When Al₂GaInSb₄ (P-4m2, no. 115) is calculated with TASK, the orientationally averaged effective hole mass (harmonic average) is 0.161 m₀.